Computed values

DFT (r2SCAN) predicts that Mg₆Rh₅Ag intermetallic (space group Cmmm) has a Rh 4d PDOS at EF (states/eV/Rh atom) of 0.55 and an Ag 4d PDOS at EF (states/eV/Ag atom) of 0.042.